First-principles data

According to r²SCAN+U, CePaMoO6 (P-31c) has a mean Bader basin volume V_Bader of Ce of 16.4 Å³, a mean Bader basin volume V_Bader of Pa of 15.8 Å³, a mean Bader basin volume V_Bader of Mo of 12.3 Å³ and a mean Bader basin volume V_Bader of O of 14.2 Å³.
At the DFT (r2SCAN) level, ScAg2In4 (P4/mmm) shows a mean Bader basin volume V_Bader of Sc of 12.6 Å³, a mean Bader basin volume V_Bader of Ag of 21.9 Å³ and a mean Bader basin volume V_Bader of In of 24.5 Å³.
According to DFT (r2SCAN), Rb2CrI4 (I4/mmm) has a mean Cr spin magnetic moment including the spin polarization it induces of 4 Bohr magnetons.
At the DFT (r2SCAN) level, Ca2NiIrN2 (P42/mnm) shows a reflectance (λ = 450 nm) of 34 %, a reflectance (λ = 550 nm) of 41 %, a reflectance (λ = 633 nm) of 46 % and a reflectance (λ = 650 nm) of 48 %.
According to DFT (r2SCAN), Tb4MgIr (F-43m) has a mean Bader basin volume V_Bader of Tb of 25.0 Å³, a mean Bader basin volume V_Bader of Mg of 26.5 Å³ and a mean Bader basin volume V_Bader of Ir of 33.8 Å³.
At the r²SCAN shifted to the HSE06 gap level, LiGdP4O12 (C2/c) shows a n_∞ of 1.57, an electronic part of the relative permittivity (ε_el) of 2.46, a refractive index n (λ = 589 nm) of 1.58, a Δn (long-wavelength limit) of 0.025, an optical birefringence at 589 nm of 0.026 and a ν_d of 100.
At the r²SCAN+U level, SrLaMnTiO6 (Pc) shows an E_f of -3.21 eV/atom.
According to r²SCAN+rVV10 shifted to the HSE06 gap, Rb2TiI4Br2 (C2/m) has a n_∞ of 2.29, an electronic part of the relative permittivity (ε_el) of 5.23, a refractive index n (λ = 589 nm) of 3.39, a Δn (long-wavelength limit) of 0.105, an optical birefringence at 589 nm of 1.189 and an energy at which direct absorption first reaches 1 per micrometre of 1.97 eV.
At the DFT (r2SCAN) level, NbPd6Au2 (P4_2/mnm) shows an ε_2^inter(3 eV) of 18 and an ε_2^inter(5 eV) of 5.1.
At the r²SCAN+rVV10 level, C18H12Br2O2 (P21) shows an effective mass of electrons along the crystallographic a axis of 1.5 m_0, an electron mass parallel to the b-axis of 4.9 m_0 and an electron effective mass along c of 24 m_0.
According to r²SCAN shifted to the HSE06 gap, dysprosium formate (Dy(HCO2)3) (R3m) has a n_∞ of 1.71, an electronic part of the relative permittivity (ε_el) of 2.93, a refractive index n (λ = 589 nm) of 1.73, a Δn (long-wavelength limit) of 0.022, an optical birefringence at 589 nm of 0.026 and a ν_d of 55.
According to r²SCAN+rVV10 shifted to the HSE06 gap, C14H11NO4 (C2/c) has a refractive index at 56° from [001] at a wavelength of 589 nm of 1.58, a refractive index n_b at 589 nm of 2.03 and a principal refractive index at 589 nm (34° from a) of 2.27.
According to DFT (r2SCAN), Nb2Ga5 (P4/mbm) has an ε′(633 nm) of 2.1 and an imaginary permittivity ε″ at 633 nm of 25.
According to r²SCAN+rVV10, C11H8FN3O (Pc) has an energy above the hull (EAH) of 279 meV/atom, a cohesive energy of 5.22 eV/atom and a crystal density of 1.59 g/cm^3.
According to DFT (r2SCAN), YNiSb2 (P4/nmm) has a wavelength of the dip in reflectivity of 570 nm and a dip reflectance of 42 %.
According to DFT (r2SCAN), LiRuPdSi (F-43m) has an ε′(633 nm) of -3.0 and an imaginary permittivity ε″ at 633 nm of 15.
According to r²SCAN+rVV10, C16H10CdCl2N10S2 (P-1) has a bulk-to-shear modulus ratio of 2.34, a longitudinal acoustic velocity of 3.30 km s⁻¹, a transverse sound velocity of 1.72 km s⁻¹, a Debye-averaged speed of sound of 1.93 km s⁻¹, a Debye temperature (Θ_D) of 248 K and a minimum lattice contribution to the thermal conductivity of 0.70 W/(m K).
At the r²SCAN+rVV10 level, Rb2Mo3As3 (P-6m2) shows an elastic stiffness constant C11 of 56.3 GPa, an elastic stiffness constant C12 of 20.3 GPa, an elastic stiffness constant C13 of 15.8 GPa, an elastic stiffness constant C33 of 215 GPa and an elastic stiffness constant C44 of 18.4 GPa.
At the r²SCAN+rVV10 level, Sr8Pd2P (C2/m) shows an electric field gradient (EFG) V_zz at phosphorus nuclei of 2.74 ×10²¹ V/m² and an asymmetry parameter of the electric field gradient at P of 0.35.
At the DFT (r2SCAN) level, TiNbZn6 (P4/mmm) shows a shear modulus G of 63.5 GPa, a tensile modulus of 162 GPa, a Poisson's ratio of 0.28, a crystal density of 7.50 g/cm^3, a K of 120 GPa and a Ranganathan–Ostoja-Starzewski anisotropy index of 1.0.
At the DFT (r2SCAN) level, Sc3Hf3TaN8 (R-3m) shows a mean Bader basin volume V_Bader of Sc of 9.0 Å³, a mean Bader basin volume V_Bader of Hf of 10.8 Å³, a mean Bader basin volume V_Bader of Ta of 9.5 Å³ and a mean Bader basin volume V_Bader of N of 13.9 Å³.
According to DFT (r2SCAN), CoAl6Si2 (P-62m) has a plasma frequency of 5.11 eV, an rms band velocity at the Fermi level of 9.34 ×10⁵ m/s, a bulk resistivity × electron mean free path of 18.2 ×10⁻¹⁶ Ω m², a ħω_p,min of 3.94 eV, a Drude plasma energy (maximum over directions) of 6.88 eV and a figure of merit ρλ along the optimal transport axis of 10.5 ×10⁻¹⁶ Ω m².
At the DFT (r2SCAN) level, Ca2Ni2In (Cmmm) shows a mean Bader basin volume V_Bader of Ca of 14.4 Å³, a mean Bader basin volume V_Bader of Ni of 21.2 Å³ and a mean Bader basin volume V_Bader of In of 35.6 Å³.
At the DFT (r2SCAN) level, Mg2Cu5Zn (P4/mmm) (remark: metallic, and in good metals electrons carry most of the heat) shows a bulk-to-shear modulus ratio of 3.12, a longitudinal acoustic velocity of 4.75 km s⁻¹, a transverse sound velocity of 2.25 km s⁻¹, a Debye-averaged speed of sound of 2.53 km s⁻¹, a Debye temperature (Θ_D) of 318 K and a minimum lattice contribution to the thermal conductivity of 0.92 W/(m K).
At the hybrid DFT (HSE06) level, Li3Mn3VS8 (R-3m) shows a computed band gap E_g of 0.00 eV.
According to r²SCAN+rVV10, C18H14FNO4 (P2_1) has a mean Bader charge on carbon atoms of 0.31 e, a mean Bader charge on hydrogen atoms of 0.08 e, a mean Bader charge on oxygen atoms of -1.17 e, a mean Bader charge on nitrogen atoms of -1.28 e and a mean Bader charge on fluorine atoms of -0.70 e.
According to DFT (r2SCAN), ZrCrAl5 (P4/mmm) has a mean Bader charge on zirconium atoms of 1.03 e, a mean Bader charge on chromium atoms of -1.39 e and a mean Bader charge on aluminum atoms of 0.07 e.
At the DFT (r2SCAN) level, ZrNbMo (I4mm) shows an electric field gradient (EFG) V_zz at zirconium nuclei of -5.51 ×10²¹ V/m², an asymmetry parameter of the electric field gradient at Zr of 0.00, a size of the Zr NMR quadrupolar coupling C_Q of 23.4 MHz, a Zr NQR frequency ν_NQR (highest line) of 7.03 MHz, an electric field gradient (EFG) V_zz at niobium nuclei of 4.98 ×10²¹ V/m² and an asymmetry parameter of the electric field gradient at Nb of 0.00.
According to DFT (r2SCAN), Ti2MoIr (P4/mmm) has an average volume per atom of 15.1 Å3/atom.
According to DFT (r2SCAN), MnRu5 (Cm) has a magnetic moment of 0.00 μB per atom.
According to r²SCAN+rVV10, ordered K0.5Na0.5Cl (R-3m) has a mean Bader basin volume V_Bader of K of 20.4 Å³, a mean Bader basin volume V_Bader of Na of 9.5 Å³ and a mean Bader basin volume V_Bader of Cl of 36.4 Å³.
According to DFT (r2SCAN), La2RuC4 (Ibam) (remark: metallic, and in good metals electrons carry most of the heat) has a bulk-to-shear modulus ratio of 2.79, a longitudinal acoustic velocity of 5.46 km s⁻¹, a transverse sound velocity of 2.69 km s⁻¹, a Debye-averaged speed of sound of 3.02 km s⁻¹, a Debye temperature (Θ_D) of 358 K and a minimum lattice contribution to the thermal conductivity of 0.96 W/(m K).